Calculated properties

With r2SCAN meta-GGA, we obtain for monoclinic Al3CuCa3 [C2/m] a density of states at the Fermi level of 0.64 per eV per atom.
Calculations on La5ZnSe4 [I4/mmm] with r2SCAN+rVV10 yield a density of states at the Fermi level of 0.61 per eV per atom.
Calculations on hexagonal Sc2SbTe [P63/mmc] with r2SCAN+rVV10 yield a density of states at the Fermi level of 0.61 per eV per atom.
With r2SCAN meta-GGA, we obtain for Y3Pd2Au [Cmmm] a density of states at the Fermi level of 0.63 per eV per atom.